First-principles data

The reaction Si-CH3 + HCl → Si-Cl + CH4 of one molecule with one Si-CH3 bond in organosilicate glass (SiCOH) with one methyl group to each Si (modelled as Si22C22O33H66) (at one 1.85 Å bond picked for a low product, with the attacked Si bonded to 2 O and 2 C, and the leaving C to 3 H and 1 Si at angles of 110°, 111° and 112° to the bond) was studied in PBE0-D3(BJ) on r2SCAN+rVV10 geometries (remark: barely checked against measurements; the glass is a bond-switching model; probably about 0.2 eV too low, to judge by coupled cluster on molecules), where its saddle-point energy (isolated molecule + pristine glass taken as zero) equals 1.51 eV and its activation energy E_a from the lowest-energy pre-reaction state at the bond equals 1.43 eV.

Within rev-vdW-DF2//r2SCAN+rVV10, the reaction MoCl5 → MoCl4* + Cl* at a full inhibitor layer of ethanol (bound by EtOH → C2H5O* + ½ H2; 5.7 per nm²), less one molecule per cell, on bare ruthenium(0001) (surface cell area 1.57 nm²) (remark: not checked against measurements; an unconfirmed saddle; the inhibitors move aside, over an unknown barrier) is found to have a transition-state energy relative to the separated reactants of -3.59 eV, an activation barrier from the adsorbed state of 0.56 eV and a shift of the transition-state energy by the inhibitor, inhibited less uninhibited surface, each at its best site of 1.49 eV.

The reaction [C4H12NSi]* + Ru(PhEt)(Et-chd) → [C4H12NSi]Ru(PhEt)* + Et-chd (Ru(PhEt)(Et-chd) = (1-ethyl-1,4-cyclohexadiene)(ethylbenzene)ruthenium) at a full inhibitor layer of bis(dimethylamino)dimethylsilane (bound by SiMe2(NMe2)2 + H* → SiC4H12N* + C2H7N; 2.1 per nm²), less one molecule per cell, on amorphous SiO2 with 4.1 OH per nm² (1.45 nm² cell) was studied in HSE06-D3(BJ)//r2SCAN+rVV10 (remark: not checked against measurements; a spectator ligand has slipped on or left its metal; from a constrained structure, not a true saddle; one patch of a glass that a learned potential made; the reference layer relaxed to a lower form; the slab has a lower form; the true top may be higher), where its transition-state energy relative to the separated reactants equals 2.52 eV and its activation barrier from the adsorbed state equals 3.66 eV.

The reaction Hf(NMe2)4 → C8H23HfN4* + H* (by C-H scission; Hf(NMe2)4 = tetrakis(dimethylamido)hafnium) at a full inhibitor layer of acetylacetone (enol) (bound by Hacac → C5H7O2* + ½ H2; 2.7 per nm²) on bare cobalt(0001) (surface cell area 1.47 nm²) was studied in optB88-vdW//r2SCAN+rVV10 (remark: not checked against measurements; from a constrained structure, not a true saddle; the inhibitors move aside, over an unknown barrier), where its transition-state energy relative to the separated reactants equals 0.48 eV and its activation barrier from the adsorbed state equals 1.38 eV.

Within r2SCAN+rVV10, the reaction N-H* + HfI4 → N-HfI3* + HI at a full inhibitor layer of acetylacetone (enol) (bound by Hacac + NH2* → C5H7O2* + NH3; 3.4 per nm²) on a-Si3N4 with an areal density of 4.3 per nm² for NH2 and 4.3 per nm² for NH (surface cell area 1.16 nm²) (remark: not checked against measurements; from a constrained structure, not a true saddle; its edge-sharing tetrahedra may be unusually reactive; one patch of a glass that a learned potential made; other bonds change too; the slab has a lower form) is found to have a transition-state energy relative to the separated reactants of 4.24 eV, an activation barrier from the adsorbed state of 5.78 eV and a shift of the transition-state energy by the inhibitor, inhibited less uninhibited surface, each at its best site of 5.59 eV.

The reaction [C2H3O2]* + HfCl4 → Cl* + [C2H3O2]HfCl3* at a full inhibitor layer of acetic acid (bound by AcOH → C2H3O2* + ½ H2; 6.7 per nm²) on bare copper(111) (surface cell area 1.48 nm²) was studied in rev-vdW-DF2//r2SCAN+rVV10 (remark: not checked against measurements), where its transition-state energy relative to the separated reactants equals -0.19 eV, its activation barrier from the adsorbed state equals 0.57 eV and its adsorbed-product state energy with respect to the isolated reactants equals -0.98 eV.

The reaction Ru(tmm)(CO)3 → C7H5O3Ru* + H* (by C-H scission; Ru(tmm)(CO)3 = tricarbonyl(trimethylenemethane)ruthenium) at a full inhibitor layer of (dimethylamino)trimethylsilane (bound by SiMe3(NMe2) → SiC5H14N* + ½ H2; 2.0 per nm²) on bare molybdenum(110) (surface cell area 1.54 nm²) was studied in optB88-vdW//r2SCAN+rVV10 (remark: not checked against measurements; the top may be a constrained point on the way into the layer), where its transition-state energy relative to the separated reactants equals 0.20 eV and its shift of the transition-state energy by the inhibitor, inhibited less uninhibited surface, each at its best site equals 4.48 eV.

Within rev-vdW-DF2 on r2SCAN+rVV10 geometries, the reaction Si-N + H2O → Si-OH + H-N of one molecule with one Si-N bond in Si2N2O in the amorphous state (at a typical 1.75 Å bond making Si–N–Si angles of 109° and 121°, target Si bonded to 4 N, leaving N to 3 Si) (remark: barely checked against measurements; a learned potential made the glass; probably about 0.2 eV too low, to judge by coupled cluster on molecules; the attacked bond doesn't fully break) is found to have a saddle-point energy (isolated molecule + pristine glass taken as zero) of 2.13 eV and an activation energy E_a from the lowest-energy pre-reaction state at the bond of 2.36 eV.

The reaction CH3O3S* + H2O → MeSO3H + OH* at a full inhibitor layer of methanesulfonic acid (bound by MeSO3H → CH3SO3* + ½ H2; 6.1 per nm²) on bare tungsten(110) (surface cell area 1.48 nm²) was studied in RPBE//r2SCAN+rVV10 (remark: r2SCAN+rVV10 missed its lab check on layers' densities and losses; a higher saddle may lie on the way; a lower path may exist; the top comes before the co-reactant splits), where its transition-state energy relative to the separated reactants equals 1.29 eV.

The reaction [C4H9O3P]H* + HfCl4 → [C4H9O3P]HfCl3* + HCl at a full inhibitor layer of butylphosphonic acid (bound by BuPO3H2 → PC4H10O3* + ½ H2; 5.6 per nm²) on bare (100) face of TiN (surface cell area 1.78 nm²) was studied in r2SCAN+rVV10 (remark: not checked against measurements; from a constrained structure, not a true saddle), where its transition-state energy relative to the separated reactants equals 4.66 eV.

The reaction O-H* + HfCp2Me2 → O-Hf(C5H5)Me2* + CpH (HfCp2Me2 = bis(cyclopentadienyl)dimethylhafnium) at a full inhibitor layer of bis(dimethylamino)dimethylsilane (bound by SiMe2(NMe2)2 + H* → SiC4H12N* + C2H7N; 1.7 per nm²) on amorphous HfO2 with 6.7 OH per nm² (1.19 nm² cell) was studied in r2SCAN+rVV10 (remark: not checked against measurements; from a constrained structure, not a true saddle; includes a rearrangement of the surface; one patch of a glass that a learned potential made; the true top may be higher), where its transition-state energy relative to the separated reactants equals 1.84 eV, its activation barrier from the adsorbed state equals 2.46 eV and its shift of the transition-state energy by the inhibitor, inhibited less uninhibited surface, each at its best site equals 1.87 eV.

Within rev-vdW-DF2 on r2SCAN+rVV10 geometries, the reaction Si-CH3 + HCl → Si-Cl + CH4 of one molecule with one Si-CH3 bond in porous organosilicate glass (SiCOH) with two methyl groups to three Si (modelled as Si27C18O45H54) (at one 1.83 Å bond picked as typical, with the attacked Si bonded to 3 O and 1 C, and the leaving C to 3 H and 1 Si at angles of 110°, 111° and 111° to the bond) (remark: barely checked against measurements; the glass is a bond-switching model; probably about 0.2 eV too low, to judge by coupled cluster on molecules) is found to have a saddle-point energy (isolated molecule + pristine glass taken as zero) of 1.63 eV and an activation energy E_a from the lowest-energy pre-reaction state at the bond of 2.02 eV.

The reaction Mo(cht)(CO)3 → Mo(cht)(CO)2* + CO* (Mo(cht)(CO)3 = tricarbonyl(cycloheptatriene)molybdenum) on bare platinum(111) (surface cell area 1.07 nm²) was studied in rev-vdW-DF2//r2SCAN+rVV10 (remark: r2SCAN+rVV10 missed its lab check on barriers; its electronic state is in doubt), where its transition-state energy relative to the separated reactants equals -2.93 eV.

Within optB88-vdW//r2SCAN+rVV10, the reaction O-[C2H5]* + MoO2Cl2 → O-MoOCl2(O[C2H5])* at a full inhibitor layer of iodoethane (bound by EtI + H* → C2H5* + HI; 4.5 per nm²), less one molecule per cell, on non-crystalline Al2O3 with 7.2 surface OH groups per square nanometer (surface cell area 1.11 nm²) (remark: not checked against measurements; one patch of a glass that a learned potential made; the slab has a lower form) is found to have a transition-state energy relative to the separated reactants of 1.33 eV, an activation barrier from the adsorbed state of 2.40 eV and an adsorbed-product state energy with respect to the isolated reactants of -0.85 eV.